First-principles data

crystal  symmetry  functional  net magnetic moment μ [Bohr magnetons per atom]
Al1 Ca1 Li1 O4 Zn1  No. 82  HSE  0.00
ordered LiTa0.5Nb0.5O2  No. 38  r2SCAN+rVV10  0.00
Mo1 N2 Zn1  No. 186  r2SCANh  0.00
AlB2-type CrB2  No. 191  r²SCAN  0.00